Q: What does ωB97M-V with measured sublimation enthalpies and rev-vdW-DF2's formation energy of the solid give for the reaction Ni(EtCp)2(g) + 2/3 Si3H8(g) → NiSi2(s) + 2 cyclo[C(CHCH3)CHCHCHCH](g) + 11/3 H2(g) (remark: this method missed its lab check)?
A: The 298 K reaction enthalpy is 0.00 eV.

Task: estimate the ωB97M(2) with measured sublimation enthalpies result for the reaction 3 MoO2Cl2(g) + 4 NH3(g) → Mo(s) + 2 MoOCl3(g) + 2 H2(g) + 2 N2(g) + 4 H2O(g) (remark: the same calculation in ωB97M-V missed its lab check).
Answer: 298 K reaction enthalpy 2.04 eV

Q: What does ωB97M-V with measured sublimation enthalpies give for the tungsten film growth reaction W(CH3)6(g) + 3 CH3OH(g) → W(s) + 3 HCHO(g) + 6 CH4(g) (remark: this method missed its lab check)?
A: The 298 K reaction enthalpy is -4.59 eV.

Q: What does CCSD(T) with measured sublimation enthalpies give for the reaction Pt(CH3)3Cp(g) + 2 CH3CH2OH(g) → Pt(s) + CpH(g) + 2 CH3CHO(g) + 3 CH4(g)?
A: The 298 K reaction enthalpy is -1.84 eV.

Task: estimate the ωB97M-V with measured sublimation enthalpies and rev-vdW-DF2's formation energy of the solid result for the reaction Sc(Me-amd)Cp2(g) + 1/2 Si2H6(g) → ScSi(s) + 5/2 CpH(g) + 3/2 HCN(g) + 11/4 H2(g) + 1/4 N2(g) (Me-amd: N,N'-dimethylacetamidinate) (remark: this method missed its lab check).
Answer: 298 K reaction enthalpy 5.09 eV

Q: What does CCSD(T) with measured sublimation enthalpies and rev-vdW-DF2's formation energy of the solid give for the reaction Ni(acac)2(g) + 1/2 Si2H6(g) → NiSi(s) + 2 Hacac(g) + 1/2 H2(g) (Hacac: acetylacetone (enol), acac: acetylacetonate)?
A: The 298 K reaction enthalpy is -1.51 eV.

Task: estimate the CCSD(T) with measured sublimation enthalpies and rev-vdW-DF2's formation energy of the solid result for the reaction Ti(N(CH3)2)3Cp(g) + 2 SiH4(g) → TiSi2(s) + C2H4(g) + 3 HCN(g) + 6 CH4(g).
Answer: 298 K reaction enthalpy -0.68 eV

Task: estimate the ωB97M(2) with measured sublimation enthalpies and rev-vdW-DF2's formation energy of the solid result for the reaction 2 Ni(tmeda)Cl2(g) + 13/3 Al(CH3)3(g) → Ni2Al3(s) + 4/3 AlCl3(g) + 2 tmeda(g) + 13/4 C2H4(g) + 13/2 CH4(g) (tmeda: tetramethylethylenediamine) (remark: the same calculation in ωB97M-V missed its lab check).
Answer: 298 K reaction enthalpy -4.73 eV